DFT results

fluorite-type CuAl2 by r2SCAN -> theoretical electronic band gap 0.0 eV; vs expt.: CuAl2 (CuAl2 type, I4/mcm): band gap = 0 eV (a metal, no gap)